r2SCAN+rVV10 gives a surface O atom (bonded to Ta, and to Ta of the adsorbate; 0.1 Å below the adsorbate-free surface's top heavy atom; one of 2 alike) beside the adsorbed product of the step O-H* + O-TaCl4* → (O)2TaCl3* + HCl (earlier: TaCl5 binds at O-H and loses Cl as HCl) on a-Ta₂O₅ (4.7 OH/nm²) (coverage 0.79 per nm²) (remark: one small patch, and a learned potential made the glass; the surface is metastable, as it has a lower form; the product may have lower forms) a bond length d(O-Ta) of 1.91 Å and a substrate–adsorbate bond distance d(O–Ta) of 1.94 Å.